Simulation summary

At the PET-OMat-S (machine-learned potential) level, ScPdPtZn [#216] (remark: without LO-TO splitting) shows a highest zone-center phonon frequency of 230 cm-1.
According to DFT-PBEsol, Al3NPAs [#156] (+2% uniaxial deformation along [1-100], cell otherwise fixed) has a lowest optical phonon at the zone centre (negative if imaginary) of 48.67 cm⁻¹.
According to DFT-HSE06, MgCdZn2SeS3 [Cm] has a calculated band gap of 2.89 eV.
At the DFT-HSE06 level, HfNb2CN2 [#71] (at the lattice parameters of HfZr2CN2) shows a density of states within about 0.2 eV of the Fermi level of 0.249 states/eV per atom.
According to DFT-r2SCAN, CaCu4Cd [F-43m] (on the lattice of CaCu4In) has a mean distance to the nearest neighbour of 2.676 Å and a mean distance from the Cd site to its 16 nearest neighbours of 3.011 Å.
At the WC level, Hf8Rh2AgAu [#139] shows a density of states within about 0.4 eV of the Fermi level of 0.630 states/eV per atom.
According to DFT-PBEsol, BaSr3Mg2As2P2 [Cm] (remark: doubtful) has a static dielectric constant of 15.9.
At the SOGGA11 level, LaAg2Ga2 [#139] shows a volume of 22.0 Å³/atom.
At the PET-MAD-S 1.6 (machine-learned potential) level, K3Lu3Se2S4 [#12] shows a shear modulus (Hill average) of 27.93 GPa, a Young's modulus (Hill average) of 69.24 GPa, a highest zone-centre vibration of the computed cell of 267.5 cm⁻¹, an energy of mixing from KLuSe2 and KLuS2 in the P-3m1 structure of 5.307 meV/atom, a Poisson's ratio (Hill average) of 0.240 and a longitudinal speed of sound in a polycrystal of 4.061 km/s.
According to SevenNet-0 (machine-learned potential), LuZnGa2 [#123] has an elastic constant C44 of 32.89 GPa, a Poisson's ratio (Hill average) of 0.326, a longitudinal speed of sound in a polycrystal of 3.487 km/s, a transverse speed of sound in a polycrystal of 1.770 km/s and an elastic Debye temperature of 223.3 K.
According to PET-MAD-S 1.6 (machine-learned potential), SnGe [F-43m] (-0.75% biaxial strain in the (110) plane) has a volume of 28.8 Å³/atom.
According to DFT-r2SCAN, Ta2MoRh [#123] has a density of states within about 0.2 eV of the Fermi level of 0.647 states/eV per atom and a mean Fermi velocity of 4.494 10⁵ m/s.
At the DFT-PBEsol level, ZrNbN2 [#51] shows a bulk modulus of 298 GPa.
According to DFT-PBEsol, Ti2TaMo2 [#166] has a formation energy of -0.14 eV/atom.
At the DFT-HSE06 level, NbVW2 [#65] shows a lowest optical phonon at the zone centre (negative if imaginary) of 87.88 cm⁻¹.
According to PET-MAD-S 1.6 (machine-learned potential), AgInZrTe3 [#11] has a volume of 29.9 Å³/atom.
According to DFT-HSE06, RbZn5 [#191] (remark: doubtful: it includes the strain energy of another functional's geometry) has a formation energy of 0.12 eV/atom.
According to HISS, Fr2Na3I2Cl3 [#8] (remark: doubtful) has a hole mass (harmonic mean over directions) of 1.600 m_e.
At the MACE-MPA-0 (machine-learned potential) level, ZrInGa2 [I-4m2] shows a lowest optical phonon at the zone centre (negative if imaginary) of 78.56 cm⁻¹.
At the MVS level, Sn3Si2Ge [Imm2] (-1% biaxial strain in the (001) plane) shows a calculated smallest direct gap of 1.422 eV.
According to DFT-r2SCAN, SrZnPtO4 [#10] has a mean electronic relative permittivity of 4.444 and a long-wavelength refractive index (mean over directions) of 2.108.
At the DFT-r2SCAN level, LaGa6Al [#123] shows a formation energy of -0.35 eV/atom.
At the r2SCAN+SOC level, Zn2Hg4Se5Te [#156] (biaxially strained by +3% in the (10-10) plane, cell otherwise fixed) shows an energy relative to the unstrained cell of 17.51 meV/atom and a mean in-plane stress, positive in tension of 3.128 GPa.
At the DD-RSH-CAM level, Ca4SSe3 [#65] ((001) biaxial strain, ε = -2.4%) shows a calculated band gap of 3.46 eV.